DFT results

According to r2SCAN+U, TiO (P1) has a Ti–O nearest-neighbor distance of 2.06 Å.
According to r2SCAN+rVV10, C6H6N4S4 (C2/c) has an elastic modulus c44 of 15.0 GPa, an elastic modulus c55 of 9.1 GPa, an elastic modulus c66 of 10.3 GPa, an elastic modulus c15 of -8.0 GPa, an elastic modulus c25 of 4.3 GPa and an elastic modulus c35 of -1.9 GPa.
At the r2SCAN+rVV10 shifted to the HSE06 gap level, YSc2In3Se6 (C2/m) shows a long-wavelength index of refraction of 3.11, a clamped-ion dielectric permittivity ε(∞) of 9.69, a refractive index n (λ = 589 nm) of 3.80, a long-wavelength Δn of 0.265, a birefringence at 589 nm of 0.602 and an E_onset (direct absorption, α = 1/μm) of 1.72 eV.
According to r2SCAN, Cr3Rh3S8 (P-1) has a chromium 3d occupation number per atom of 4.8, a normalized first moment of the occupied Cr 3d projected density of states about EF of -2.88 eV, a rhodium 4d occupation number per atom of 7.9, a normalized first moment of the occupied Rh 4d projected density of states about EF of -3.20 eV, a sulfur 3p occupation number per atom of 4.5 and a normalized first moment of the occupied S 3p projected density of states about EF of -4.51 eV.
At the r2SCAN level, Cu2Zn3(AsO4)4 (P1) shows an energy separation ΔE to the next valence band of 0.07 eV.
According to HSE06, CsTlPdF6 (Imma) has a calculated band gap with SOC of 0.00 eV.
According to r2SCAN, ordered PtGa0.25Al0.75 (R3) has an E_form of -1.0 eV per atom.
According to r2SCAN, Ba3Rh4Ge4 (I-43m) has an electronic DOS at the Fermi energy of 0.47 per eV per atom.